Calculated properties

Calculations on cubic Ca4Ir6O19 (I23, cubic) with r2SCAN yield an incompressibility of 92 GPa. Calculations on orthorhombic BaGe2Pd (Pmmn, orthorhombic) with r2SCAN+rVV10 yield a magnetic moment per atom of 0.0 μB/atom. Calculations on Pd5B (P21/c) with revTPSS yield a formation energy per atom of -0.2 eV/atom. With HSE06, we obtain for monoclinic AuBiMo2O8 (C2/m, monoclinic) a calculated direct band gap of 2.93 eV. Calculations on the (211) surface of cubic Pd3Zr (Pm-3m, cubic) with r2SCAN yield a WF of 4.4 eV. With r2SCAN+rVV10, we obtain for the (010) surface of triclinic Bi(N3)3 (bismuth(III) azide) (P-1, triclinic) an IP of 7.3 eV. With r2SCAN, we obtain for cubic BaPt2 (Fd-3m, cubic) a theoretical density of 13.74 g/cm3, an E_compound − E_competing phases of -44 meV/atom, a cohesive energy of the solid of 5.33 eV/atom and a Fermi-level density of states of 0.46 per eV per atom. With r2SCAN+rVV10, we obtain for olivine GeLiO4Sc a theoretical density of 4.00 g/cm3, an E_compound − E_competing phases of 17 meV/atom and a cohesive energy of the solid of 5.78 eV/atom. Calculations on Ta_Bi in skippenite (Bi2Se2Te) (R-3m, rhombohedral) with the study of a defect in HSE06 (with r2SCAN+rVV10's lattice and size correction) yield a deepest defect level from the nearest band edge (HSE06) of 0.06 eV. With PBEsol, we obtain for orthorhombic Ni3B (trinickel boride) (Pnma, orthorhombic) an incompressibility of 256 GPa. Calculations on the (101) surface of tetragonal Mg8NbPd40Sb7 (I4/mmm, tetragonal) with r2SCAN yield a surface energy per unit area of 1.2 J/m². Calculations on monoclinic LaZnB5O10 (lanthanum zinc pentaborate) (P21/c, monoclinic) with HSE06 yield a calculated energy gap of 7.2 eV.